orthorhombic Cu5Pd4 (space group Immm, No. 71)
functional: DFT (r2SCAN)
plasma frequency: 6.00 eV
rms Fermi velocity: 7.22 ×10⁵ m/s
resistivity times mean free path: 10.4 ×10⁻¹⁶ Ω m²
lowest plasma frequency: 5.55 eV
highest plasma frequency: 6.48 eV
resistivity times mean free path along best axis: 8.46 ×10⁻¹⁶ Ω m²

orthorhombic Au5Mg2Ge (space group Cmmm, No. 65)
functional: DFT (r2SCAN)
plasma frequency: 6.79 eV
rms Fermi velocity: 11.0 ×10⁵ m/s
resistivity times mean free path: 12.1 ×10⁻¹⁶ Ω m²
lowest plasma frequency: 6.16 eV
highest plasma frequency: 7.16 eV
resistivity times mean free path along best axis: 10.8 ×10⁻¹⁶ Ω m²

K3Tl2O4 (space group C2/c)
functional: DFT (r2SCAN)
plasma frequency: 1.98 eV
rms Fermi velocity: 4.06 ×10⁵ m/s
resistivity times mean free path: 51.6 ×10⁻¹⁶ Ω m²
lowest plasma frequency: 0.77 eV
highest plasma frequency: 2.40 eV
resistivity times mean free path along best axis: 35.1 ×10⁻¹⁶ Ω m²

HfTaAl2 (space group P4/mmm)
functional: DFT (r2SCAN)
plasma frequency: 6.00 eV
rms Fermi velocity: 6.93 ×10⁵ m/s
resistivity times mean free path: 9.81 ×10⁻¹⁶ Ω m²
lowest plasma frequency: 5.94 eV
highest plasma frequency: 6.04 eV
resistivity times mean free path along best axis: 9.45 ×10⁻¹⁶ Ω m²